First-principles data

Calculations on a C atom (in C5H7O2; bonded to H and 2 C, and to Ir of the surface) of the adsorbed product of the step Cu(acac)2 → Cu(acac)* + acac* on adsorbate-free Ir(111) (areal coverage of 0.98 per square nanometer) with PBEsol ΔSCF on r²SCAN+rVV10 geometries (remark: its lab check passed, but had no case like this; the product may have lower forms) yield a BE(C 1s) relative to the Fermi edge with single-line experimental calibration of 284.28 eV.